AcZnSnH [P3m1] by r2SCAN shifted to the HSE06 gap -> refractive index at long wavelengths 4.25, electronic permittivity 18.1, refractive index at 589 nm 4.72, birefringence at long wavelengths 0.272, birefringence at 589 nm 1.220, onset of direct absorption at 1 per μm 1.21 eV
Zr3Zn3C [Fd-3m] by r2SCAN meta-GGA -> bulk modulus 134 GPa
K2TlGaI4 [P2/m] by HSE06 hybrid DFT -> theoretical least direct gap 3.58 eV, theoretical band gap with spin-orbit coupling 3.36 eV, theoretical least direct gap with spin-orbit coupling 3.36 eV
YHf2Rh3 [P4/mmm] by r2SCAN meta-GGA -> elastic constant (C11) 189 GPa, elastic constant (C12) 141 GPa, elastic constant (C13) 119 GPa, elastic constant (C33) 209 GPa, elastic constant (C44) 39.6 GPa, elastic constant (C66) 52.7 GPa
PrRhGe3 [I4mm] by r2SCAN meta-GGA -> electrons per atom (filled shells, Pr 5d) 2.2, band centre from the Fermi level (filled shells, Pr 5d) -3.03 eV, electrons per atom (filled shells, Rh 4d) 8.4, band centre from the Fermi level (filled shells, Rh 4d) -3.25 eV, electrons per atom (filled shells, Ge 4s) 1.4, band centre from the Fermi level (filled shells, Ge 4s) -8.78 eV
MgFeRh2C [P4/mmm] by r2SCAN meta-GGA -> colour CIELAB (L*) 76, colour CIELAB (a*) 1, colour CIELAB (b*) -1, colour CIELAB (C*) 2
Ni5CoTe12 [C2/m] by r2SCAN+rVV10 -> states at the Fermi level 0.50 per eV per atom
Sr6MgIn5 [Immm] by r2SCAN meta-GGA -> mean Bader basin volume (Sr) 22.4 Å³, mean Bader basin volume (Mg) 35.3 Å³, mean Bader basin volume (In) 47.1 Å³
LaMgRh2 [P4/mmm] by r2SCAN meta-GGA -> resistivity times mean free path along worst axis 31.0 ×10⁻¹⁶ Ω m²
Sr10O(PO4)6 [P3] by r2SCAN meta-GGA -> mean Bader charge (Sr) 1.67 e, mean Bader charge (P) 3.86 e, mean Bader charge (O) -1.59 e
La4GeSbS2 [P2/m] by r2SCAN+rVV10 -> reflectance (450 nm) 33 %, reflectance (550 nm) 30 %, reflectance (633 nm) 29 %, reflectance (650 nm) 29 %
Ca3In2Ga9 [Immm] by r2SCAN meta-GGA -> states at the Fermi level per eV per atom of its element (Ca 3d) 0.30, states at the Fermi level per eV per atom of its element (In 5s) 0.090, states at the Fermi level per eV per atom of its element (In 5p) 0.27, states at the Fermi level per eV per atom of its element (Ga 4s) 0.076, states at the Fermi level per eV per atom of its element (Ga 4p) 0.25
ZnBeTe2 [Pmn21] by r2SCAN+rVV10 shifted to the HSE06 gap -> refractive index at long wavelengths 2.66, electronic permittivity 7.09, refractive index at 589 nm 2.85, birefringence at long wavelengths 0.036, birefringence at 589 nm 0.042, onset of direct absorption at 1 per μm 3.17 eV
Ba3Pb2(BO3)3Br [C2221] by r2SCAN meta-GGA -> energy above hull 0.0 meV/atom, cohesive energy 5.75 eV/atom, density 5.90 g/cm³, formation energy with spin-orbit coupling -2.539 eV/atom
La3BiSn4O14 [R-3m] by r2SCAN meta-GGA -> r2SCAN gap without the coupling 3.80 eV
TiPt2 [Immm] by r2SCAN meta-GGA -> elastic constant (C11) 321 GPa, elastic constant (C12) 214 GPa, elastic constant (C13) 140 GPa, elastic constant (C22) 320 GPa, elastic constant (C23) 222 GPa, elastic constant (C33) 332 GPa